Calculated properties

PET-MAD-S 1.6 (machine-learned potential) gives trigonal Sr2PbS3 in P-3m1, no. 164 a lowest optical phonon at the zone centre (negative if imaginary) of 46.94 cm⁻¹, a mean lattice thermal conductivity at 300 K of 1.984 W/(m K), a lattice thermal conductivity across the c axis at 300 K of 2.246 W/(m K), a lattice thermal conductivity along the c axis at 300 K of 1.459 W/(m K) and a mean lattice thermal conductivity at 300 K with a single isotope of each element of 1.990 W/(m K).
PBEsol predicts that orthorhombic InGaPAs in Pmc2_1, no. 26 has a lowest optical phonon at the zone centre (negative if imaginary) of 49.74 cm⁻¹, a mean lattice thermal conductivity at 300 K of 22.33 W/(m K) and a mean lattice thermal conductivity at 300 K with a single isotope of each element of 22.50 W/(m K).
r2SCAN gives NaCdIrH6 in F-43m (at 2.5 GPa) a lowest optical phonon at the zone centre (negative if imaginary) of 81.11 cm⁻¹.
HSE06 predicts that InAlGa2P4 in Amm2 (on the lattice of InAlGa2As4) has a lowest optical phonon at the zone centre (negative if imaginary) of 76.75 cm⁻¹.
MACE-MPA-0 (machine-learned potential) gives tetragonal InGaTe2 in I4/mcm, no. 140 (uniaxial strain ε = -1% along [100]) a lowest optical phonon at the zone centre (negative if imaginary) of -31.24 cm⁻¹.
PBEsol gives trigonal Mg2CdO3 in P-3m1, no. 164 (+1.6% biaxial strain parallel to (10-10)) a lowest optical phonon at the zone centre (negative if imaginary) of 117.9 cm⁻¹, a mean lattice thermal conductivity at 300 K of 7.609 W/(m K), a lattice thermal conductivity across the c axis at 300 K of 8.626 W/(m K) and a mean lattice thermal conductivity at 300 K with a single isotope of each element of 7.788 W/(m K).
PBEsol gives rhombohedral Mn in R-3m, no. 166 (+2% biaxial strain parallel to (0001)) a lowest optical phonon at the zone centre (negative if imaginary) of 112.3 cm⁻¹.
PET-OMAD-S (machine-learned potential) predicts that orthorhombic ScPO4 in Cmmm, no. 65 has a lowest optical phonon at the zone centre (negative if imaginary) of 164.3 cm⁻¹.
r2SCAN predicts that trigonal W2CrSi2C5 in P3m1, no. 156 has a lowest optical phonon at the zone centre (negative if imaginary) of 55.95 cm⁻¹.
HSE06 gives Lu3C in Immm (on the lattice of Y3C) a lowest optical phonon at the zone centre (negative if imaginary) of 80.18 cm⁻¹.
PET-MAD-S 1.6 (machine-learned potential) predicts that hexagonal YAuIn in P-62m, no. 189 (lattice fixed to that of YPdIn) has a lowest optical phonon at the zone centre (negative if imaginary) of 67.90 cm⁻¹.
SevenNet-l3i5 (machine-learned potential) gives trigonal Co2CdGe2 in P-3m1, no. 164 a lowest optical phonon at the zone centre (negative if imaginary) of 73.44 cm⁻¹.
r2SCAN gives trigonal MoCdInF6 in P312, no. 149 a lowest optical phonon at the zone centre (negative if imaginary) of 51.87 cm⁻¹.
MACE-MPA-0+D3(BJ) (machine-learned potential) gives monoclinic ZrTiHfS6 in Cm, no. 8 a lowest optical phonon at the zone centre (negative if imaginary) of 48.70 cm⁻¹.
PET-OMat-S (machine-learned potential) gives trigonal Ca3S2Te in P-3m1, no. 164 a lowest optical phonon at the zone centre (negative if imaginary) of 90.05 cm⁻¹, a mean lattice thermal conductivity at 300 K of 4.439 W/(m K), a lattice thermal conductivity across the c axis at 300 K of 4.873 W/(m K), a lattice thermal conductivity along the c axis at 300 K of 3.571 W/(m K) and a mean lattice thermal conductivity at 300 K with a single isotope of each element of 4.557 W/(m K).
LDA predicts that tetragonal Sr2Se3 in I4_1md, no. 109 has a lowest optical phonon at the zone centre (negative if imaginary) of 13.61 cm⁻¹.
r2SCAN predicts that tetragonal MgHgTe2 in I-42d, no. 122 (at 2 GPa) has a lowest optical phonon at the zone centre (negative if imaginary) of 20.46 cm⁻¹, a mean electronic relative permittivity of 7.566 and a long-wavelength refractive index (mean over directions) of 2.751.
MACE-MPA-0 (machine-learned potential) gives Ce2Ru2Zn in Immm (on the lattice of La2Ru2Zn) a lowest optical phonon at the zone centre (negative if imaginary) of -57.36 cm⁻¹.
SevenNet-l3i5 (machine-learned potential) predicts that monoclinic BiVO4 in C2/m, no. 12 has a lowest optical phonon at the zone centre (negative if imaginary) of -52.69 cm⁻¹.
PBEsol predicts that hexagonal Nb4InGeN2 in P-6m2, no. 187 has a lowest optical phonon at the zone centre (negative if imaginary) of 76.58 cm⁻¹, a resistivity from phonons at 300 K (in the basal plane) of 23.25 μΩ cm, a resistivity from phonons at 300 K (along c) of 113.4 μΩ cm, an electron-phonon coupling constant λ of 0.654 and an electrons' mean free path at 300 K of 4.551 nm.
SevenNet-0 (machine-learned potential) predicts that trigonal Zr3Hf2AlC2 in P3m1, no. 156 has a lowest optical phonon at the zone centre (negative if imaginary) of 38.10 cm⁻¹.
PET-MAD-S 1.6 (machine-learned potential) gives rhombohedral Ti3Mo3IrCu in R3, no. 146 a lowest optical phonon at the zone centre (negative if imaginary) of 113.5 cm⁻¹.
PBEsol gives stannite Cu2HgGeS4 (strained +3.38% in shear between [001] and [110]) a lowest optical phonon at the zone centre (negative if imaginary) of 44.34 cm⁻¹.
r2SCAN predicts that LiPtIn2 in Fm-3m has a lowest optical phonon at the zone centre (negative if imaginary) of 109.7 cm⁻¹, an electron-phonon coupling constant λ of 0.403 and an electrons' mean free path at 300 K of 13.96 nm.